Calculated properties

Task: estimate the Stillinger-Weber (force field) result for HgCd5S4Te2 [R3, rhombohedral].
Answer: elastic constant C44 26.64 GPa, Poisson's ratio (Hill average) 0.279, longitudinal speed of sound in a polycrystal 4.005 km/s, transverse speed of sound in a polycrystal 2.219 km/s and elastic Debye temperature 243.4 K

Q: What does Stillinger-Weber (force field) give for Hg4S2SeTe [R3m]?
A: The elastic constant C44 is 17.45 GPa, the Poisson's ratio (Hill average) is 0.352, the longitudinal speed of sound in a polycrystal is 3.125 km/s, the transverse speed of sound in a polycrystal is 1.493 km/s and the elastic Debye temperature is 165.2 K.

Q: What does PET-MAD-S 1.6 (machine-learned potential) give for ZnCd4S2Se3 [R3m]?
A: The elastic constant C44 is 14.95 GPa, the Poisson's ratio (Hill average) is 0.357, the longitudinal speed of sound in a polycrystal is 3.838 km/s, the transverse speed of sound in a polycrystal is 1.808 km/s and the elastic Debye temperature is 204.0 K.

Q: What does PET-OMat-S (machine-learned potential) give for NaTlSe2 [R-3m]?
A: The elastic constant C44 is 16.03 GPa, the Poisson's ratio (Hill average) is 0.342, the longitudinal speed of sound in a polycrystal is 2.790 km/s, the transverse speed of sound in a polycrystal is 1.366 km/s and the elastic Debye temperature is 153.4 K.

Q: What does EAM (force field) give for AgCuAl6 [P4/mmm]?
A: The elastic constant C44 is 43.42 GPa, the Poisson's ratio (Hill average) is 0.348, the longitudinal speed of sound in a polycrystal is 5.920 km/s, the transverse speed of sound in a polycrystal is 2.859 km/s and the elastic Debye temperature is 378.7 K.

Task: estimate the PET-OMat-S (machine-learned potential) result for LuInSe2 [R3m, rhombohedral].
Answer: elastic constant C44 15.41 GPa, Poisson's ratio (Hill average) 0.285, longitudinal speed of sound in a polycrystal 3.076 km/s, transverse speed of sound in a polycrystal 1.687 km/s and elastic Debye temperature 184.4 K

Task: estimate the EAM (force field) result for Ta2Pd [P4/nmm, tetragonal].
Answer: elastic constant C44 82.33 GPa, Poisson's ratio (Hill average) 0.360, longitudinal speed of sound in a polycrystal 4.085 km/s, transverse speed of sound in a polycrystal 1.910 km/s and elastic Debye temperature 246.9 K

Task: estimate the PET-OMat-S (machine-learned potential) result for SrPbCu2P2 [P-3m1].
Answer: elastic constant C44 34.40 GPa, Poisson's ratio (Hill average) 0.264, longitudinal speed of sound in a polycrystal 4.292 km/s, transverse speed of sound in a polycrystal 2.430 km/s and elastic Debye temperature 293.4 K

Task: estimate the PBEsol result for ScYN2 [P4mm, tetragonal].
Answer: elastic constant C44 138.1 GPa, Poisson's ratio (Hill average) 0.199, longitudinal speed of sound in a polycrystal 8.383 km/s, transverse speed of sound in a polycrystal 5.142 km/s and elastic Debye temperature 721.6 K

Task: estimate the LDA result for RbBrCl2 [P63/mmc].
Answer: elastic constant C44 -0.74 GPa

Q: What does PET-MAD-S 1.6 (machine-learned potential) give for BaAl2GaSi [I4mm]?
A: The elastic constant C44 is 49.33 GPa, the highest zone-centre vibration of the computed cell is 316.6 cm⁻¹, the Poisson's ratio (Hill average) is 0.255, the longitudinal speed of sound in a polycrystal is 4.717 km/s, the transverse speed of sound in a polycrystal is 2.704 km/s and the elastic Debye temperature is 320.0 K.

Task: estimate the PET-OMAD-S (machine-learned potential) result for NaCu2PSe4 [I-42m, tetragonal].
Answer: elastic constant C44 21.66 GPa, highest zone-centre vibration of the computed cell 381.9 cm⁻¹, Poisson's ratio (Hill average) 0.350, longitudinal speed of sound in a polycrystal 3.953 km/s, transverse speed of sound in a polycrystal 1.899 km/s and elastic Debye temperature 227.2 K